We ran LAK on Ga2AlAsSb2 (P3m1) and found that its near-Fermi-level density of states (DOS, window half-width ≈ 0.2 eV) is 0.020 states/eV per atom.

We ran GGA-PBEsol on NiAs-type PtSn and found that its near-Fermi-level density of states (DOS, window half-width ≈ 0.2 eV) is 0.364 states/eV per atom and its mean Fermi velocity ⟨v_F⟩ is 9.817 10⁵ m/s.

When Ba2O (P4/nmm) is calculated with OFR2, the near-Fermi-level density of states (DOS, window half-width ≈ 0.2 eV) is 0.612 states/eV per atom.

When In3GaN3Sb (R3m) is calculated with r2SCAN-L, the near-Fermi-level density of states (DOS, window half-width ≈ 0.2 eV) is 0.149 states/eV per atom.

We ran PBEsol+SOC on MnFeZn4 (P4/mmm) and found that its near-Fermi-level density of states (DOS, window half-width ≈ 0.2 eV) is 0.559 states/eV per atom, its maximum local spin moment is 2.975 Bohr magnetons and its highest atom-resolved orbital moment m_L in absolute value is 0.068 Bohr magnetons.

We ran PBEsol+SOC on TaSi (I41md) (on the lattice of TaAs) and found that its near-Fermi-level density of states (DOS, window half-width ≈ 0.2 eV) is 0.830 states/eV per atom and its mean Fermi velocity ⟨v_F⟩ is 2.293 10⁵ m/s.

When YCuPdIn (F-43m) (in the unit cell of YPtPdIn) is calculated with LAK, the near-Fermi-level density of states (DOS, window half-width ≈ 0.2 eV) is 0.544 states/eV per atom and the mean Fermi velocity ⟨v_F⟩ is 5.693 10⁵ m/s.

We ran r²SCAN on RuCoNiAl3 (P4mm) (under biaxial strain of +1% in the (001) plane) and found that its near-Fermi-level density of states (DOS, window half-width ≈ 0.2 eV) is 0.352 states/eV per atom, its direction-averaged Drude plasma frequency is 4.112 eV, its intraband plasma frequency ω_p (E ∥ ab) is 4.396 eV, its direction-averaged ρλ is 16.02 10⁻¹⁶ Ω m², its ab-plane ρ × λ is 13.30 10⁻¹⁶ Ω m² and its c-axis resistivity scaling figure of merit (ρ_0λ) is 27.12 10⁻¹⁶ Ω m².

When orthorhombic NiGe is calculated with r2SCAN+rVV10, the near-Fermi-level density of states (DOS, window half-width ≈ 0.2 eV) is 0.296 states/eV per atom.

When WC-type MoN (P-6m2) (+3.6% shear strain between [11-20] and [0001]) is calculated with LDA+SOC, the near-Fermi-level density of states (DOS, window half-width ≈ 0.2 eV) is 0.560 states/eV per atom and the mean Fermi velocity ⟨v_F⟩ is 5.943 10⁵ m/s.

We ran r²SCAN on φ-AgIn2 (under biaxial strain of -4.5% in the (110) plane) and found that its near-Fermi-level density of states (DOS, window half-width ≈ 0.2 eV) is 0.352 states/eV per atom and its avg. in-plane stress (+ = tension) is -4.179 GPa.

We ran MS-B86bl on HfV3P2 (I4mm) (under biaxial strain of -0.75% in the (110) plane) and found that its near-Fermi-level density of states (DOS, window half-width ≈ 0.2 eV) is 0.700 states/eV per atom, its strain energy is 2.445 meV/atom and its avg. in-plane stress (+ = tension) is -3.547 GPa.

When InGeS (P4/nmm) (on the lattice of YGeS) is calculated with r²SCAN, the near-Fermi-level density of states (DOS, window half-width ≈ 0.2 eV) is 0.339 states/eV per atom.

When NbNi2 (Cmcm) (under biaxial strain of +0.8% in the (001) plane) is calculated with LDA, the near-Fermi-level density of states (DOS, window half-width ≈ 0.2 eV) is 0.806 states/eV per atom.

We ran r2SCAN+SOC on TiNbAu (P4/nmm) (at 8 GPa) and found that its near-Fermi-level density of states (DOS, window half-width ≈ 0.2 eV) is 0.840 states/eV per atom.

We ran GGA-PBEsol on Mn2CoGa (F-43m) (+2.4% biaxial strain in the (111) plane, other dimensions held) (remark: doubtful) and found that its near-Fermi-level density of states (DOS, window half-width ≈ 0.2 eV) is 0.326 states/eV per atom, its mean Fermi velocity ⟨v_F⟩ is 1.685 10⁵ m/s, its spin polarization near the Fermi level is 78.33 %, its maximum local spin moment is 2.752 Bohr magnetons, its strain energy is 17.85 meV/atom and its avg. in-plane stress (+ = tension) is 9.805 GPa.

When YPd2In (P6_3/mmc) (9 GPa) is calculated with MN12-SX, the near-Fermi-level density of states (DOS, window half-width ≈ 0.2 eV) is 0.475 states/eV per atom.

When TiCrRu5Ir (Amm2) (12 GPa) is calculated with WC, the near-Fermi-level density of states (DOS, window half-width ≈ 0.2 eV) is 0.995 states/eV per atom.

We ran LDA on TaTiSi2 (Pmn2_1) (in the unit cell of ZrTiSi2) and found that its near-Fermi-level density of states (DOS, window half-width ≈ 0.2 eV) is 0.580 states/eV per atom.

We ran r²SCAN on ReFe2In (Fm-3m) and found that its near-Fermi-level density of states (DOS, window half-width ≈ 0.2 eV) is 1.419 states/eV per atom, its mean Fermi velocity ⟨v_F⟩ is 1.643 10⁵ m/s, its spin polarization near the Fermi level is -28.00 % and its maximum local spin moment is 2.688 Bohr magnetons.

When MgMoIr2 (P4/mmm) is calculated with LDA, the near-Fermi-level density of states (DOS, window half-width ≈ 0.2 eV) is 0.585 states/eV per atom and the mean Fermi velocity ⟨v_F⟩ is 5.796 10⁵ m/s.

When Mo2InC (R3m) is calculated with r²SCAN, the near-Fermi-level density of states (DOS, window half-width ≈ 0.2 eV) is 0.550 states/eV per atom, the mean Fermi velocity ⟨v_F⟩ is 4.624 10⁵ m/s, the direction-averaged Drude plasma frequency is 4.848 eV, the intraband plasma frequency ω_p (E ∥ ab) is 5.506 eV, the Drude plasma frequency for light polarized along c is 3.141 eV and the direction-averaged ρλ is 11.48 10⁻¹⁶ Ω m².

We ran r²SCAN on ZrAl3-type Pd3In (I4/mmm) (-1% uniaxial strain along [001]) and found that its near-Fermi-level density of states (DOS, window half-width ≈ 0.2 eV) is 0.301 states/eV per atom, its strain energy is 0.352 meV/atom and its uniaxial stress (tension positive) is -0.714 GPa.

When ZnPt2In (Pmm2) (+1% biaxial strain in the (010) plane) is calculated with r²SCAN, the near-Fermi-level density of states (DOS, window half-width ≈ 0.2 eV) is 0.258 states/eV per atom, the mean Fermi velocity ⟨v_F⟩ is 10.92 10⁵ m/s, the strain energy is 2.256 meV/atom and the avg. in-plane stress (+ = tension) is 2.166 GPa.

When BaCu3Si (R3m) is calculated with GGA-PBEsol, the near-Fermi-level density of states (DOS, window half-width ≈ 0.2 eV) is 0.314 states/eV per atom.

We ran LDA on NaMgAgF6 (P312) (remark: doubtful: a missing or small moment may come from starting with too little spin, or none) and found that its near-Fermi-level density of states (DOS, window half-width ≈ 0.2 eV) is 1.051 states/eV per atom.

When VPt (P4/mmm) is calculated with LDA (remark: doubtful: the average over energy may be far from the value at the Fermi level itself, and can even change the other way), the near-Fermi-level density of states (DOS, window half-width ≈ 0.2 eV) is 0.674 states/eV per atom.

When LaRhNi (Imma) is calculated with GGA-PBEsol, the near-Fermi-level density of states (DOS, window half-width ≈ 0.2 eV) is 0.660 states/eV per atom, the modulus of rigidity (Hill average) is 38.21 GPa, the modulus of elasticity (Hill average) is 104.8 GPa, the direction-averaged Drude plasma frequency is 3.451 eV, the direction-averaged ρλ is 14.18 10⁻¹⁶ Ω m² and the Hill-averaged Poisson ratio is 0.372.

When Y2SiAlC (P4/mmm) is calculated with r²SCAN, the near-Fermi-level density of states (DOS, window half-width ≈ 0.2 eV) is 0.434 states/eV per atom.

When IrGe2 (I4/mcm) is calculated with WC, the near-Fermi-level density of states (DOS, window half-width ≈ 0.2 eV) is 0.356 states/eV per atom.

We ran GGA-PBEsol on LuCuSi (P6_3mc) (biaxially strained by +3% in the (0001) plane, cell otherwise fixed) and found that its near-Fermi-level density of states (DOS, window half-width ≈ 0.2 eV) is 0.179 states/eV per atom, its strain energy is 26.25 meV/atom and its avg. in-plane stress (+ = tension) is 7.808 GPa.

When Cu2Ge (Fm-3m) is calculated with GGA-PBEsol, the near-Fermi-level density of states (DOS, window half-width ≈ 0.2 eV) is 0.377 states/eV per atom and the mean Fermi velocity ⟨v_F⟩ is 10.49 10⁵ m/s.